PtCa₂B (R3m, no. 160)
functional: HISS+SOC
remark: doubtful
average Fermi velocity: 4.748 10⁵ m/s

LiCu3 (Pmm2)
functional: WC
remark: doubtful
average Fermi velocity: 7.865 10⁵ m/s

CaZnSi2 (R-3m)
functional: r2SCAN-L
average Fermi velocity: 6.765 10⁵ m/s

PdTi (P4/nmm, no. 129)
functional: optB88-vdW
average Fermi velocity: 2.605 10⁵ m/s

InTi₂Hf (P4/mmm, no. 123)
functional: PBEsol
remark: doubtful
average Fermi velocity: 2.193 10⁵ m/s

AlMn₂Ge (I4mm, no. 107), uniaxial strain ε = -1% along [110]
functional: PBEsol
average Fermi velocity: 2.067 10⁵ m/s
E_strained − E_unstrained: 1.049 meV/atom
uniaxial stress (+ tensile, − compressive): -2.567 GPa

MgCa₂Ba (Fm3̄m, no. 225)
functional: r2SCAN
remark: doubtful
average Fermi velocity: 3.545 10⁵ m/s

ScRhAu2 (P4/mmm)
functional: BEEF-vdW
remark: doubtful
average Fermi velocity: 4.777 10⁵ m/s